First-principles data

In3GaSb4 (#121) (uniaxially strained by -2% along [110]) was studied in DFT (r2SCAN), where its mean transverse strain equals 0.555 %.
Within DFT (r2SCAN), GeSi8C (R3m) (-3% uniaxial strain along [11-20]) is found to have a mean transverse strain of 0.683 %.
Within DFT (r2SCAN), Ba2PtNi3 (#166) (uniaxially strained by +1% along [0001]) is found to have a mean transverse strain of -0.365 %.
Within DFT (r2SCAN), Nb2WSi3C6 (#156) (uniaxially strained by +1% along [1-100]) is found to have a mean transverse strain of -0.239 %.
TiPdGe (#189) (uniaxially strained by +1% along [1-100]) was studied in DFT (r2SCAN), where its mean transverse strain equals -0.347 %.
Within DFT (r2SCAN), Ti3Pd2PtIn3 (P-62m) (+1.2% uniaxial strain along [0001]) is found to have a mean transverse strain of -0.330 %.
Ba2SrI6 (#189) (uniaxially strained by -0.8% along [11-20]) was studied in hybrid DFT (HSE06), where its mean transverse strain equals 0.311 %.
TiNb2Mn3 (P4/mmm) (+2.4% uniaxial strain along [001]) was studied in DFT (r2SCAN), where its mean transverse strain equals -0.477 %.
TiPt8 (#139) (uniaxially strained by -2% along [110]) was studied in DFT (r2SCAN), where its mean transverse strain equals 0.802 %.
In5AlN4P2 (#156) (uniaxially strained by +1% along [11-20]) was studied in DFT (r2SCAN), where its mean transverse strain equals -0.315 %.
Fe2Co5Ni (#139) (uniaxially strained by -1% along [001]) was studied in DFT-PBEsol, where its mean transverse strain equals 0.400 %.
Within HSE06+D3, HfSn4Se10 (#164) (uniaxially strained by -3% along [1-100]) is found to have a mean transverse strain of 0.762 %.
V5MnSi2 (#115) (uniaxially strained by +1.5% along [001]) was studied in DFT (r2SCAN), where its mean transverse strain equals -0.295 %.
La2IrIn8 (#123) (uniaxially strained by +2% along [110]) was studied in DFT (r2SCAN), where its mean transverse strain equals -0.552 %.
4H-SnS2 (uniaxially strained by -2% along [11-20]) was studied in HSE06+D3, where its mean transverse strain equals 0.496 %.
Within DFT (r2SCAN), LaNiGa3 (#107) (uniaxially strained by +0.75% along [001]) is found to have a mean transverse strain of -0.259 %.
Hf4SnS3Se7 (#156) (uniaxially strained by -1.6% along [1-100]) was studied in HSE06+D3, where its mean transverse strain equals 0.245 %.
Within DFT (r2SCAN), GaAl2P3 (#156) (uniaxially strained by +1.6% along [0001]) is found to have a mean transverse strain of -0.300 %.
Within DFT (r2SCAN), SrIr2P2 (#139) (uniaxially strained by +1.5% along [110]) is found to have a mean transverse strain of -0.388 %.
Within hybrid DFT (HSE06), AgGaTe2 (I-42d) (+0.5% uniaxial strain along [110]) is found to have a mean transverse strain of -0.159 %.
Within DFT (r2SCAN), Sc4In2GaN7 (#107) (uniaxially strained by +2.4% along [001]) is found to have a mean transverse strain of -0.630 %.
Hf2Zr2S7Se (P3m1) (-1% uniaxial strain along [0001]) was studied in HSE06+D3, where its mean transverse strain equals 0.032 %.
Within DFT (r2SCAN), In3Sb2As (#139) (uniaxially strained by +0.8% along [110]) is found to have a mean transverse strain of -0.146 %.
AlB2-type HfB2 (uniaxially strained by +2% along [0001]) was studied in DFT (r2SCAN), where its mean transverse strain equals -0.331 %.